We ran DFT-r2SCAN on Nb12AuGa3 in Pmmm and found that its PDOS(EF) of niobium 4d orbitals per eV per atom of Nb is 1.57, its PDOS(EF) of gold 5d orbitals per eV per atom of Au is 0.34, its PDOS(EF) of gallium 4s orbitals per eV per atom of Ga is 0.045 and its PDOS(EF) of gallium 4p orbitals per eV per atom of Ga is 0.38.